Calculated properties

- ScRbGeBr<sub>6</sub> in No. 149, (11-20) slab, 3.5 Å film: hybrid DFT (HSE06) ionization potential 6.8 eV